{"compound": "W at the (20-21)[1-210] symmetric tilt grain boundary in hcp Ru", "system": "substituting on the most compressed Ru site, one solute atom per 0.72 nm²", "method": "DFT-r2SCAN", "remark": "this method missed its lab check", "impurity segregation energy with respect to the substitutional position in bulk Ru (negative = attractive) [eV]": 0.08}